{"formula": "gaseous NiCl2(NH3)", "case": "name: amminedichloronickel", "xc": "ωB97M-V//ωB97X-D3(BJ)", "remark": "the singlet is spin-contaminated, so the true gap may differ much", "singlet–triplet electronic energy gap (ES − ET) [eV]": 0.48}
{"formula": "gaseous Rh(EtCp)", "case": "name: (ethylcyclopentadienyl)rhodium", "xc": "ωB97M-V//ωB97X-D3(BJ)", "remark": "the singlet is spin-contaminated, so the true gap is probably about twice this", "singlet–triplet electronic energy gap (ES − ET) [eV]": 0.25}
{"formula": "gaseous TaO⁺", "case": "triplet, cation of: tantalum monoxide", "xc": "PBE0-D3(BJ)//ωB97X-D3(BJ)", "remark": "the singlet is spin-contaminated, so the true gap is probably about twice this", "singlet–triplet electronic energy gap (ES − ET) [eV]": 0.20}
{"formula": "gaseous RhMeCl2", "case": "name: dichloro(methyl)rhodium", "xc": "B2GP-PLYP-D3(BJ)//ωB97X-D3(BJ)", "remark": "a ground state's spin is unsure", "singlet–triplet electronic energy gap (ES − ET) [eV]": -0.07}
{"formula": "gaseous MoFCl3", "case": "name: trichlorofluoromolybdenum", "xc": "r²SCAN-D4//ωB97X-D3(BJ)", "remark": "the singlet is spin-contaminated, so the true gap is probably about twice this", "singlet–triplet electronic energy gap (ES − ET) [eV]": 0.41}
{"formula": "gaseous Mo(EtCp)⁺", "case": "triplet, rearranged, cation of: (ethylcyclopentadienyl)molybdenum", "xc": "ωB97M-V//ωB97X-D3(BJ)", "remark": "the singlet is spin-contaminated, so the true gap is probably about twice this", "singlet–triplet electronic energy gap (ES − ET) [eV]": 0.27}
{"formula": "gaseous CrOBr2", "case": "name: dibromooxochromium", "xc": "r²SCAN-D4//ωB97X-D3(BJ)", "remark": "the singlet is spin-contaminated, so the true gap is probably about twice this", "singlet–triplet electronic energy gap (ES − ET) [eV]": 0.28}
{"formula": "gaseous TaBr2⁺", "case": "triplet, cation of: tantalum dibromide", "xc": "PBE0-D3(BJ)//ωB97X-D3(BJ)", "remark": "the singlet is spin-contaminated, so the true gap is probably about twice this", "singlet–triplet electronic energy gap (ES − ET) [eV]": 0.21}
{"formula": "gaseous RhCp(NH3)", "case": "name: ammine(cyclopentadienyl)rhodium", "xc": "r²SCAN-D4//ωB97X-D3(BJ)", "remark": "the singlet is spin-contaminated, so the true gap is probably about twice this", "singlet–triplet electronic energy gap (ES − ET) [eV]": 0.26}
{"formula": "gaseous Ir(O)H2⁺", "case": "triplet, cation of: dihydridooxoiridium", "xc": "PBE0-D3(BJ)//ωB97X-D3(BJ)", "remark": "the singlet is spin-contaminated, so the true gap is probably about twice this", "singlet–triplet electronic energy gap (ES − ET) [eV]": 0.33}
{"formula": "gaseous V(OH)2⁻", "case": "triplet, anion of: dihydroxovanadium", "xc": "B2GP-PLYP-D3(BJ)//ωB97X-D3(BJ)", "remark": "the singlet is spin-contaminated, so the true gap is probably about twice this; a ground state's spin is unsure", "singlet–triplet electronic energy gap (ES − ET) [eV]": 0.27}
{"formula": "gaseous FeCpH(CO)", "case": "name: carbonyl(cyclopentadienyl)hydridoiron", "xc": "B2GP-PLYP-D3(BJ)//ωB97X-D3(BJ)", "remark": "the singlet is spin-contaminated, so the true gap may differ much", "singlet–triplet electronic energy gap (ES − ET) [eV]": 0.46}
{"formula": "gaseous NbOBr", "case": "name: bromooxoniobium", "xc": "B2GP-PLYP-D3(BJ)//ωB97X-D3(BJ)", "remark": "the singlet is spin-contaminated, so the true gap is probably about twice this", "singlet–triplet electronic energy gap (ES − ET) [eV]": 0.28}
{"formula": "gaseous Ga(AsH3)⁻", "case": "triplet, anion of: (arsine)gallium", "xc": "PBE0-D3(BJ)//ωB97X-D3(BJ)", "remark": "the singlet is spin-contaminated, so the true gap is probably about twice this", "singlet–triplet electronic energy gap (ES − ET) [eV]": 0.16}
{"formula": "gaseous ZrBr⁻", "case": "triplet, anion of: zirconium monobromide", "xc": "B2GP-PLYP-D3(BJ)//ωB97X-D3(BJ)", "remark": "the singlet is spin-contaminated, so the true gap is probably about twice this; spin-contaminated", "singlet–triplet electronic energy gap (ES − ET) [eV]": 0.31}
{"formula": "gaseous TeMe⁺", "case": "triplet, cation of: methyltellurium", "xc": "PBE0-D3(BJ)//ωB97X-D3(BJ)", "remark": "the singlet is spin-contaminated, so the true gap is probably about twice this", "singlet–triplet electronic energy gap (ES − ET) [eV]": 0.36}
{"formula": "gaseous TaH2⁺", "case": "triplet, cation of: tantalum dihydride", "xc": "r²SCAN-D4//ωB97X-D3(BJ)", "remark": "the singlet is spin-contaminated, so the true gap is probably about twice this", "singlet–triplet electronic energy gap (ES − ET) [eV]": 0.20}
{"formula": "gaseous MoF3⁺", "case": "triplet, cation of: molybdenum trifluoride", "xc": "B2GP-PLYP-D3(BJ)//ωB97X-D3(BJ)", "remark": "the singlet is spin-contaminated, so the true gap is probably about twice this", "singlet–triplet electronic energy gap (ES − ET) [eV]": 0.33}
{"formula": "gaseous Ir(PMe3)⁺", "case": "triplet, cation of: (trimethylphosphine)iridium", "xc": "r²SCAN-D4//ωB97X-D3(BJ)", "remark": "the singlet is spin-contaminated, so the true gap is probably about twice this", "singlet–triplet electronic energy gap (ES − ET) [eV]": 0.23}
{"formula": "gaseous TiCp(NH2)2⁻", "case": "triplet, anion of: diamido(cyclopentadienyl)titanium", "xc": "r²SCAN-D4//ωB97X-D3(BJ)", "remark": "the singlet is spin-contaminated, so the true gap may differ much", "singlet–triplet electronic energy gap (ES − ET) [eV]": 0.18}
{"formula": "gaseous Ir(O2CH)", "case": "name: (formato)iridium", "xc": "ωB97M-V//ωB97X-D3(BJ)", "remark": "the singlet is spin-contaminated, so the true gap may differ much; a ground state's spin is unsure", "singlet–triplet electronic energy gap (ES − ET) [eV]": 0.13}
{"formula": "gaseous Ni(O2CH)⁺", "case": "triplet, cation of: (formato)nickel", "xc": "r²SCAN-D4//ωB97X-D3(BJ)", "remark": "the singlet is spin-contaminated, so the true gap may differ much", "singlet–triplet electronic energy gap (ES − ET) [eV]": 0.31}
{"formula": "gaseous SiPh⁻", "case": "triplet, anion of: phenylsilicon", "xc": "B2GP-PLYP-D3(BJ)//ωB97X-D3(BJ)", "remark": "the singlet is spin-contaminated, so the true gap is probably about twice this", "singlet–triplet electronic energy gap (ES − ET) [eV]": 0.20}
{"formula": "gaseous RuO2I⁺", "case": "triplet, cation of: iododioxoruthenium", "xc": "B2GP-PLYP-D3(BJ)//ωB97X-D3(BJ)", "remark": "the singlet is spin-contaminated, so the true gap is probably about twice this; a ground state's spin is unsure", "singlet–triplet electronic energy gap (ES − ET) [eV]": 0.10}